ThVN3 [R3c], temperature: 300; r²SCAN; lattice thermal conductivity along the most conductive direction at 300 K (BTE, r2SCAN): 5.17 W/(m·K); average LTC at 300 K excluding isotope scattering, from r2SCAN Boltzmann transport calculations: 5.09 W/(m·K); Γ_4ph/Γ_total of heat-carrying phonons at 300 K (r2SCAN, BTE): 5.6 %; r2SCAN BTE mean free path Λ50 at 50% thermal conductivity accumulation at 300 K: 26.5 nm; lattice contribution to the thermal conductivity along a at 300 K (Boltzmann transport, r2SCAN functional): 5.04 W/(m·K); lattice thermal cond. κ_latt ∥ b (T = 300 K, r2SCAN, Boltzmann eq.): 5.04 W/(m·K)